Calculated properties

| compound | space group | theory | remark | result |
|---|---|---|---|---|
| CaMgZn2Al | I-4m2 | r2SCAN meta-GGA | - | mean atoms-in-molecules (AIM) charge on Ca 1.39 e; mean atoms-in-molecules (AIM) charge on Mg 1.43 e; mean atoms-in-molecules (AIM) charge on Zn -1.40 e; mean atoms-in-molecules (AIM) charge on Al -0.02 e |
| IrRh₅Ti₂ | Pbam | r2SCAN meta-GGA | - | principal EFG component Vzz at the Ti site 0.26 ×10²¹ V/m²; ηQ(Ti) 0.44; abs(CQ) for Ti 1.58 MHz; frequency of the uppermost Ti NQR line 0.331 MHz |
| NbAgCl₆ | C2/m | r²SCAN+rVV10 | - | me* at 2° from [101] 1.3 m_e; [10−1]-direction electron mass 1.8 m_e; electron effective mass along [010] 7.2 m_e |
| NiRu3As4 | Pm | r2SCAN meta-GGA | - | free-carrier plasma energy without interband screening 2.80 eV; minimum unscreened ħω_p over polarizations 2.09 eV; energy of the lowest plasmon mode 22.07 eV; solar absorptivity of the opaque material 49 %; fraction of daylight transmitted by a 10-nm-thick film 23 %; energy width ΔE of the hyperbolic window 0.00 eV |
| NbRbBr₆ | F-43m | r²SCAN with spin–orbit coupling | - | valence-band spin-orbit splitting ΔSO 0.27 eV; spin-splitting energy ΔE (VB) 0.00 meV; magnitude of the conduction-band spin splitting 0.00 meV |
| ErNaP₂S₆ | P-1 | r2SCAN meta-GGA | - | ΔEf -1.08 eV per atom |
| GaZr₆Sb₂ | P-62m | r2SCAN meta-GGA | - | number of electrons in occupied 5s states per Sb atom 1.5; occupied Sb 5s band center relative to the Fermi level -10.25 eV; number of electrons in occupied 5p states per Sb atom 3.7; occupied Sb 5p band center relative to the Fermi level -3.62 eV |
| Ru₂Pr₅O₁₂ | C2/m | r2SCAN meta-GGA | 4f moments left out | d ln M/d ln V 0.11; hydrostatic bulk modulus 151 GPa |